Simulation summary

With HSE06, we obtain for YTaN2O [Pmc21] a density of 8.045 g/cm^3, a mean nearest-neighbour distance of 2.022 Å, an a-axis lattice constant of 3.656 Å, a b lattice parameter of 6.135 Å, a cell parameter along the c axis of 5.777 Å and an average distance from Ta to its 5 nearest neighbors of 1.997 Å.
Calculations on LaYSc2Cu4O8 [C2/m] with r²SCAN yield a density of 4.908 g/cm^3, a mean nearest-neighbour distance of 1.923 Å, an a-axis lattice constant of 23.55 Å, a b lattice parameter of 3.453 Å, a cell parameter along the c axis of 6.021 Å and a conventional-cell β of 104.7 deg.
With r²SCAN, we obtain for Ta4Os3Ru [C2] a density of 18.03 g/cm^3, a mean nearest-neighbour distance of 2.695 Å, an a-axis lattice constant of 5.431 Å, a b lattice parameter of 9.221 Å, a cell parameter along the c axis of 5.435 Å and a conventional-cell β of 109.2 deg.
With HSE06, we obtain for Na2CdSiSe2S2 [C2] a density of 3.691 g/cm^3, a mean nearest-neighbour distance of 2.425 Å, an a-axis lattice constant of 9.351 Å, a b lattice parameter of 7.807 Å, a cell parameter along the c axis of 6.575 Å and a conventional-cell β of 130.0 deg.
With r2SCAN+D3(BJ), we obtain for TaNb5C3Se6 [Cm] a density of 7.391 g/cm^3, a mean nearest-neighbour distance of 2.383 Å, an a-axis lattice constant of 5.753 Å, a b lattice parameter of 9.966 Å, a cell parameter along the c axis of 9.256 Å and a conventional-cell β of 102.0 deg.
With r²SCAN, we obtain for ordered Hf0.5Zr1.5IrGa3 [R3m] a density of 10.44 g/cm^3, a mean nearest-neighbour distance of 2.729 Å, an a-axis lattice constant of 5.223 Å, a cell parameter along the c axis of 25.36 Å, an average distance from Hf to its 16 nearest neighbors of 3.086 Å and an average distance from Zr to its 16 nearest neighbors of 3.088 Å.
With HSE06, we obtain for CaZnTa2N2O4 [I-42m] a density of 7.936 g/cm^3, a mean nearest-neighbour distance of 2.084 Å, an average distance from Ca to its 8 nearest neighbors of 2.583 Å and an average distance from Zn to its 8 nearest neighbors of 2.506 Å.
Calculations on Ti3Se [Pm-3n] with r²SCAN yield a density of 5.882 g/cm^3, a mean nearest-neighbour distance of 2.578 Å, an a-axis lattice constant of 5.009 Å and an average distance from Se to its 12 nearest neighbors of 2.800 Å.
With HSE06, we obtain for BaPbFeNbO6 [F-43m] a density of 7.551 g/cm^3, a mean nearest-neighbour distance of 2.159 Å, an a-axis lattice constant of 8.033 Å, an average distance from Ba to its 12 nearest neighbors of 2.840 Å and an average distance from Pb to its 12 nearest neighbors of 2.840 Å.
Calculations on Fr2Li2ZnHgSe4 [C222] with GGA-PBEsol yield a density of 6.430 g/cm^3, a mean nearest-neighbour distance of 2.771 Å, an a-axis lattice constant of 6.055 Å, a b lattice parameter of 14.69 Å, a cell parameter along the c axis of 6.048 Å and an average distance from Hg to its 4 nearest neighbors of 2.704 Å.
With r²SCAN, we obtain for TaV3B4 [Cm] a density of 8.127 g/cm^3, a mean nearest-neighbour distance of 2.035 Å, an a-axis lattice constant of 6.222 Å, a b lattice parameter of 6.027 Å, a cell parameter along the c axis of 4.393 Å and a conventional-cell β of 110.7 deg.
Calculations on ZrHf2SeS5 [Cm] with r2SCAN+D3(BJ) yield a density of 5.538 g/cm^3, a mean nearest-neighbour distance of 2.548 Å, an a-axis lattice constant of 6.330 Å, a b lattice parameter of 10.97 Å, a cell parameter along the c axis of 5.936 Å and a conventional-cell β of 90.08 deg.
Calculations on Mn2Fe4CoPd5 [Pmm2] with GGA-PBEsol (remark: not the ground state) yield a density of 9.706 g/cm^3, a mean nearest-neighbour distance of 2.595 Å, an a-axis lattice constant of 2.714 Å, a b lattice parameter of 3.576 Å, a cell parameter along the c axis of 16.29 Å and an average distance from Pd to its 12 nearest neighbors of 2.664 Å.
With HSE06, we obtain for CaY2O4 [Fd-3m] a density of 4.249 g/cm^3, a mean nearest-neighbour distance of 2.280 Å, an a-axis lattice constant of 9.588 Å and an average distance from Ca to its 4 nearest neighbors of 2.295 Å.
Calculations on TaIrNi4 [F-43m] with r²SCAN yield a density of 14.12 g/cm^3, a mean nearest-neighbour distance of 2.456 Å, an a-axis lattice constant of 6.589 Å and an average distance from Ni to its 6 nearest neighbors of 2.329 Å.
With r²SCAN, we obtain for PtPdV6SiGe3 [Pm] a density of 8.502 g/cm^3, a mean nearest-neighbour distance of 2.497 Å, an a-axis lattice constant of 5.294 Å, a b lattice parameter of 4.101 Å, a cell parameter along the c axis of 7.693 Å and a conventional-cell β of 94.02 deg.